Simulation summary

RPBE run on adsorbed N2H4 on clean TiN(100), adsorbed as the whole molecule, 0.86 per square nanometre (remark: the program warned about an electronic state) finished: shortest N-Ti bond length between adsorbate and surface = 2.39 angstrom